We ran r²SCAN on a Ga atom (bonded to 4 O; 3.44 Å from the defect) at interstitial H (charge +1; as a hydroxyl; nearest metals Ga at 2.3 Å, Zn at 2.5 Å, Zn at 2.6 Å, Ga at 2.6 Å and Zn at 2.8 Å) in non-crystalline InGaZnO4 formed by cooling at 270 kelvin per picosecond (remark: such values missed their lab check; a learned potential made the glass; includes a lasting rearrangement of the glass) and found that its ⁷¹Ga quadrupole coupling constant (C_Q) is 10.5 MHz and its electric-field-gradient (EFG) asymmetry η is 0.86.